Calculated properties

GAM gives ordered Cd0.75Hg0.25Se0.5Te0.5 [Amm2] a calculated electronic band gap of 0.2 eV.
SG4 predicts that Ba3ZnS4 [R-3c] has a calculated electronic band gap of 1.8 eV.